With HSE06 hybrid DFT, we obtain for Hf_Si in amorphous O45.45Si36.36N18.18 (arithmetic mean over sites) (remark: this method missed its lab check in oxides; a learned potential made the glass; HSE06 spreads holes too much in silica; only 3 of 6 sites gave a value; often inside a band) an E_vert(0→-1) referenced to the valence band maximum of 6.06 eV and a vertical defect level below E_c, charge state 0 to -1 of -0.40 eV.